Calculated properties

Crystal; Symmetry; Theory; Volume per atom [A^3/atom]
Al3Zn; Cmmm; HSE06; 16.1